[BEEF-vdW on rescaled rev-vdW-DF2 geometries] W substituting for one Al atom at a depth of 4.7 Å in Al(111) (remark: the same calculation in rev-vdW-DF2 missed its lab check on pure metals): substitution energy (W taken from solid W, Al returned to solid Al) = -0.42 eV
[a mean-field microkinetic model on optB88-vdW//rev-vdW-DF2 (worse than guessing on published processes)] thermal RuAl ALD with the RuCl4–Al(N(CH3)2)3–H2 pulse sequence on the Al-terminated RuAl(100) starting surface, doses: 10 Pa for 2 s then 100 Pa for 10 s then 100 Pa for 10 s, with 5 s purges (remark: this model missed its lab check; growth from the precursor alone may be false; the cycles deposit an excess of the co-reactant's metal, off the film's composition; the amount may depend on the film's assumed reach; the co-reactant alone keeps depositing its own metal): net Al growth per cycle (300 °C) = 86 atoms/nm², net Ru growth per cycle (300 °C) = 11 atoms/nm²
[ωB97X-D3(BJ)] gaseous PH(CF3)⁻, singlet, anion of: hydrido(trifluoromethyl)phosphorus: P-H distance = 1.425 Å, P-C distance = 1.850 Å, C-P-H angle = 91 degrees
[transition-state theory on ωB97M(2)//PBE0-D3(BJ)] gas-phase reaction HfCp2Me2 + NH3 → HfCp2Me(NH2) + CH4 (remark: not checked against measurements; the barrier from the reactants' complex may be much higher): log10 of the rate per molecule in s⁻¹ under 100 Pa of the co-reactant (200 °C) = -7.1, log10 of the rate per molecule in s⁻¹ under 100 Pa of the co-reactant (300 °C) = -5.5, log10 of the rate per molecule in s⁻¹ under 100 Pa of the co-reactant (400 °C) = -4.4
[harmonic transition-state theory on RPBE//rev-vdW-DF2] reaction Ir(EtCp)(cod)* → Ir(cod)* + (EtCp)* on Ir(111) precovered with 0.6 (EtCp) per nm², 1.61 nm² cell, cod: 1,5-cyclooctadiene (remark: a lower path, on which other bonds change too, may exist; the saddle is mainly another motion than the bond's breaking; may be too fast, as any rise to the separated fragments isn't counted; the reactant is unbound in this method, so this means little): log10 of the forward rate constant in s⁻¹ (200 °C) = -0.9, log10 of the forward rate constant in s⁻¹ (300 °C) = 1.5, log10 of the forward rate constant in s⁻¹ (400 °C) = 3.3
[scalar-relativistic LDA] isolated O⁰–S⁰ atom pair, spin treatment: unrestricted, state: lowest found (remark: unlike r2SCAN's): net number of unpaired spins (0.1 Å apart) = 0.00
[LAK + Boltzmann transport with a constant mean free path] CaZn2Ge2 (I4/mmm, no. 139), r²SCAN geometry (remark: not checked against measurements): transverse orbital magnetoresistance Δρ/ρ (averaged over three axes, with field times mean free path at 100 T nm) = 3.2 %, transverse orbital magnetoresistance Δρ/ρ (averaged over three axes, with field times mean free path at 1000 T nm) = 77 %, longitudinal orbital magnetoresistance Δρ/ρ (averaged over three axes, with field times mean free path at 100 T nm) = 1.5 %, longitudinal orbital magnetoresistance Δρ/ρ (averaged over three axes, with field times mean free path at 1000 T nm) = 18 %
[PBEsol] hydroxylated α-Al2O3(0001), with 15.3 bridging OH per nm², band of the O-H stretch of OH bonded to two Al (one mode per cell) at the reacting site before the step O-H* + O-MoF5* → (O)2MoF4* + HF (earlier: MoF6 binds at O-H and loses F as HF), 1.4 nm² cell (remark: not checked against measurements; rough, from few k-points): infrared intensity (per cell, summed over both in-plane directions) = 2.5 km/mol